{"compound": "La3Ni2IrZn3", "space_group": "P-6", "method": "r²SCAN", "formation energy [eV per atom]": -0.48}
{"compound": "Ga2Mg6N", "space_group": "Fm-3m", "method": "r2SCAN+D3(BJ)+SOC", "remark": "doubtful: it includes the strain energy of another functional's geometry", "formation energy [eV per atom]": -0.33}